First-principles data

* inverse trirutile WV₂O₆: r²SCAN+U+rVV10 mass per unit volume 6.65 g/cm^3, decomposition energy (negative if stable) -40 meV/atom [experimental value: density = 6560 kg/m³, or 6.56 g/cm³]